formula & symmetry & case & method & remark & result & lab value \\
\hline
orthorhombic BaP$_2$O$_4$H$_4$ & Ccce, #68 & substitutional nitrogen impurity at the oxygen site (N$_{\mathrm{O}}$), 1/16 substitution & HSE06+D3(BJ) & - & calculated largest E$_g$ near the Fermi energy 3.127 eV; calculated E$_{gap}$ (HOMO-LUMO) 2.589 eV; total spin magnetic moment of the cell 1 μ_B; maximum spin magnetic moment on a single atom 0.550 μ_B & - \\
Y4N2S2Se & C2/m & - & DFT-HSE06 & - & calculated largest E$_g$ near the Fermi energy 2.287 eV; calculated E$_{gap}$ (HOMO-LUMO) 2.287 eV & - \\
rhombohedral Sr$_2$PAt & R$\bar{3}$m, #166 & - & B1WC & - & calculated largest E$_g$ near the Fermi energy 2.229 eV; calculated E$_{gap}$ (HOMO-LUMO) 2.229 eV & - \\
In3Al3P4Sb2 & P1 & - & SOGGA11-X & - & calculated largest E$_g$ near the Fermi energy 2.366 eV; calculated E$_{gap}$ (HOMO-LUMO) 2.366 eV & - \\
monoclinic TiS$_3$ & P2$_1$/m, #11 & substitutional hafnium impurity at the titanium site (Hf$_{\mathrm{Ti}}$), 1/8 substitution & HSE06+D3(BJ) & - & calculated largest E$_g$ near the Fermi energy 1.191 eV; calculated E$_{gap}$ (HOMO-LUMO) 1.191 eV & undoped TiS3 (P21/m): band gap 1.3 eV \\
monoclinic KCr$_3$S$_5$ & C2/m, #12 & neutral sulfur monovacancy (V$_{\mathrm{S}}$) (site 4 of 5), 36-atom supercell & ωB97X & not the ground state; doubtful & calculated largest E$_g$ near the Fermi energy 5.288 eV & - \\
monoclinic Cu$_2$Al$_2$S$_3$Se & C2, #5 & substitutional manganese impurity at the copper site (Mn$_{\mathrm{Cu}}$), 1/8 substitution & HSEsol & doubtful: the moment doesn't fit the electron count, so bands are partly filled on this k-mesh & calculated largest E$_g$ near the Fermi energy 2.392 eV; calculated E$_{gap}$ (HOMO-LUMO) 0.000 eV; total spin magnetic moment of the cell 4.5 μ_B; maximum spin magnetic moment on a single atom 4.249 μ_B & - \\
Ba2SrSeO6 & Fm-3m & H substituting for O, 1 in 24 & DFT-PBEsol & - & calculated largest E$_g$ near the Fermi energy 1.498 eV; calculated E$_{gap}$ (HOMO-LUMO) 0.000 eV & - \\
antifluorite Mg2Ge & Fm-3m & Ta substituting for Mg, 1 in 32 & optB88-vdW & doubtful: the moment doesn't fit the electron count, so bands are partly filled on this k-mesh & calculated largest E$_g$ near the Fermi energy 0.364 eV; calculated E$_{gap}$ (HOMO-LUMO) 0.000 eV & undoped Mg2Ge (Fm-3m): band gap 0.57 eV \\
orthorhombic WMoSe$_3$Te & Pmm2, #25 & - & DFT (LDA) & - & calculated largest E$_g$ near the Fermi energy 0.747 eV; calculated E$_{gap}$ (HOMO-LUMO) 0.747 eV & - \\
tetragonal GeS$_2$ & I$\bar{4}$2d, #122 & - & DFT-PBEsol & - & calculated largest E$_g$ near the Fermi energy 2.366 eV; calculated E$_{gap}$ (HOMO-LUMO) 2.366 eV & GeS2 (phase not stated): band gap 3.4 eV \\
hexagonal Ba$_3$Sr$_3$As$_4$P$_2$ & P$\bar{6}$2m, #189 & neutral copper interstitial (Cu$_{\mathrm{i}}$), 36-atom supercell & DFT-r2SCAN & - & calculated largest E$_g$ near the Fermi energy 0.369 eV; calculated E$_{gap}$ (HOMO-LUMO) 0.000 eV & - \\